| Crystal | Space group | Functional | Remark | Result |
|---|---|---|---|---|
| Ni2Pd4Cu3In3 | #123 | DFT (r2SCAN) | the magnetic order is undecided | maximum atomic magnetic moment μ_max 0.51 Bohr magnetons; net magnetization 0.00 T; absolute DOS spin polarization at EF 0.00 %; ferromagnetic stabilization energy relative to the lowest competing magnetic order -1 meV per magnetic atom |
| tetragonal SrCuO2 | - | r2SCAN+U | - | maximum atomic magnetic moment μ_max 0.54 Bohr magnetons; net magnetization 0.00 T |
| Gd17BiO27 | P3 | DFT (r2SCAN) | the magnetic order is undecided | maximum atomic magnetic moment μ_max 6.86 Bohr magnetons; net magnetization 0.12 T; ferromagnetic stabilization energy relative to the lowest competing magnetic order -5 meV per magnetic atom |
| Mn4Fe3Ga2 | #2 | DFT (r2SCAN) | - | maximum atomic magnetic moment μ_max 3.53 Bohr magnetons; net magnetization 0.00 T; absolute DOS spin polarization at EF 0.00 %; ferromagnetic stabilization energy relative to the lowest competing magnetic order -6 meV per magnetic atom |
| CaReO4 | #88 | DFT (r2SCAN) | - | maximum atomic magnetic moment μ_max 0.32 Bohr magnetons; net magnetization 0.00 T; ferromagnetic stabilization energy relative to the lowest competing magnetic order -8.9 meV per magnetic atom |
| BaCuB2O5 | #5 | DFT (r2SCAN) | the magnetic order is undecided | maximum atomic magnetic moment μ_max 0.67 Bohr magnetons; net magnetization 0.10 T; ferromagnetic stabilization energy relative to the lowest competing magnetic order 0.0 meV per magnetic atom |
| ScFeP | #189 | DFT (r2SCAN) | - | maximum atomic magnetic moment μ_max 1.98 Bohr magnetons; net magnetization 0.13 T; absolute DOS spin polarization at EF 34 %; ferromagnetic stabilization energy relative to the lowest competing magnetic order -48 meV per magnetic atom |
| Mg6Cr2RhV9O24 | #2 | r2SCAN+U | - | maximum atomic magnetic moment μ_max 2.41 Bohr magnetons; net magnetization 0.31 T; ferromagnetic stabilization energy relative to the lowest competing magnetic order -16 meV per magnetic atom |
| Ba3NiO4 | R-3c | DFT (r2SCAN) | the magnetic order is undecided | maximum atomic magnetic moment μ_max 1.34 Bohr magnetons; net magnetization 0.16 T; ferromagnetic stabilization energy relative to the lowest competing magnetic order 0.0 meV per magnetic atom |
| Na2La2V2SiO10 | #139 | DFT (r2SCAN) | - | maximum atomic magnetic moment μ_max 0.67 Bohr magnetons; net magnetization 0.00 T; ferromagnetic stabilization energy relative to the lowest competing magnetic order -63.9 meV per magnetic atom |
| CoCu6Sn6Sb2 | P-3m1 | DFT (r2SCAN) | the magnetic order is undecided | maximum atomic magnetic moment μ_max 0.49 Bohr magnetons; net magnetization 0.00 T; absolute DOS spin polarization at EF 0.00 %; ferromagnetic stabilization energy relative to the lowest competing magnetic order -1 meV per magnetic atom |
| MnTiO4 | #65 | hybrid DFT (HSE06) | - | maximum atomic magnetic moment μ_max 2.60 Bohr magnetons; net magnetization 0.00 T; ferromagnetic stabilization energy relative to the lowest competing magnetic order -6 meV per magnetic atom |
| Cs3MoO5 | Ibam | r2SCAN+U | the magnetic order is undecided | maximum atomic magnetic moment μ_max 0.93 Bohr magnetons; net magnetization 0.06 T; ferromagnetic stabilization energy relative to the lowest competing magnetic order 0.0 meV per magnetic atom |
| Mn2HfN3 | C2/m | DFT (r2SCAN) | - | maximum atomic magnetic moment μ_max 3.65 Bohr magnetons; net magnetization 0.00 T; absolute DOS spin polarization at EF 0.00 %; ferromagnetic stabilization energy relative to the lowest competing magnetic order -94 meV per magnetic atom |
| La8Gd8Al16O47 | Pm | DFT (r2SCAN) | the magnetic order is undecided | maximum atomic magnetic moment μ_max 6.91 Bohr magnetons; net magnetization 0.77 T; ferromagnetic stabilization energy relative to the lowest competing magnetic order 0.0 meV per magnetic atom |
| KRh2Sb2 | #129 | r2SCAN+rVV10 | the magnetic order is undecided | maximum atomic magnetic moment μ_max 0.20 Bohr magnetons; net magnetization 0.02 T; absolute DOS spin polarization at EF 6 %; ferromagnetic stabilization energy relative to the lowest competing magnetic order 0.0 meV per magnetic atom |
| CaLa2Co | #62 | DFT (r2SCAN) | the magnetic order is undecided | maximum atomic magnetic moment μ_max 0.05 Bohr magnetons; net magnetization 0.04 T; absolute DOS spin polarization at EF 10 % |
| Sr3Ca2As3 | #193 | r2SCANh | the magnetic order is undecided | maximum atomic magnetic moment μ_max 0.06 Bohr magnetons; net magnetization 0.05 T |
| Ag2Ru2O7 | #227 | r2SCANh | the magnetic order is undecided | maximum atomic magnetic moment μ_max 1.47 Bohr magnetons; net magnetization 0.37 T |
| V2Re | #136 | DFT (r2SCAN) | the magnetic order is undecided | maximum atomic magnetic moment μ_max 0.08 Bohr magnetons; net magnetization 0.02 T; absolute DOS spin polarization at EF 1 %; ferromagnetic stabilization energy relative to the lowest competing magnetic order 0.0 meV per magnetic atom |
| Ti2Co3Ni3 | #47 | DFT (r2SCAN) | - | maximum atomic magnetic moment μ_max 1.26 Bohr magnetons; net magnetization 0.33 T; absolute DOS spin polarization at EF 79 %; ferromagnetic stabilization energy relative to the lowest competing magnetic order 18 meV per magnetic atom |
| Mo6Co5Si2 | #12 | DFT (r2SCAN) | - | maximum atomic magnetic moment μ_max 1.08 Bohr magnetons; net magnetization 0.00 T; absolute DOS spin polarization at EF 0.00 %; ferromagnetic stabilization energy relative to the lowest competing magnetic order -5 meV per magnetic atom |
| BaCuO2 | P42/mmc | r2SCAN+U | - | maximum atomic magnetic moment μ_max 0.51 Bohr magnetons; net magnetization 0.00 T; ferromagnetic stabilization energy relative to the lowest competing magnetic order -100 meV per magnetic atom |
| NiPd | #12 | DFT (r2SCAN) | - | maximum atomic magnetic moment μ_max 1.03 Bohr magnetons; net magnetization 0.53 T; absolute DOS spin polarization at EF 65 %; ferromagnetic stabilization energy relative to the lowest competing magnetic order 19.2 meV per magnetic atom |